{"compound": "Zr3W3Al2C4", "space_group": "P3m1", "system": "neutral Al vacancy (next to 6 Al, 3 W and 3 Zr), 48-atom cell", "method": "DFT (PBEsol)", "density of states within about 0.4 eV of the Fermi energy [states/eV per atom]": 0.497}
{"compound": "Au2In2SnBi", "space_group": "R3m", "system": "neutral In-on-Au antisite (next to 1 Bi, 6 In and 1 Sn), 24-atom cell", "method": "DFT (LDA)", "density of states within about 0.4 eV of the Fermi energy [states/eV per atom]": 0.421}